Simulation summary

LDA predicts that Al2CdZnCu4Te8 [No. 38] (remark: doubtful: it includes the strain energy of another functional's geometry) has an E_mix (ref. Cu2ZnAlTe4 and Cu2CdAlTe4, both I-42m) of 2.005 meV/atom.